[r2SCAN] Mo3Ru2Ni (space group P-6m2), neutral Mo vacancy (next to 6 Mo, 3 Ni and 3 Ru), 54-atom cell, from the pure elements (remark: doubtful): formation energy E_f = 2.12 eV
[r2SCAN] PdRuSc2 (space group #123), (110) surface, slab thickness = 6.8 Å: vacuum work function = 4.07 eV